{"compound": "AuSb2S2", "space_group": "P21/m", "system": "electrons", "method": "HSE06 + spin-orbit coupling", "Seebeck coefficient at 600 K (doping 1e+18 per cm³) [μV/K]": 4, "Seebeck coefficient at 600 K (doping 1e+19 per cm³) [μV/K]": 4, "Seebeck coefficient at 600 K (doping 1e+20 per cm³) [μV/K]": 4}